Computed values

* rutile SnO$_2$ in P4$_2$/mnm, tetragonal, Sc$_{Sn}$ defect, charge 0, spin 1/2, about Cs symmetry, nucleus: Sn with 6 O at 2.04 to 2.07 Å, 4.71 Å from the atom with the most spin: PBEsol on HSE06 geometries (remark: the isotropic part lacks core polarization) isotropic component of the tin-119 hyperfine tensor 27.7 MHz, A$_{dip}$(¹¹⁹Sn) (A∥ = A$_{iso}$ + 2A_dip) 0.33 MHz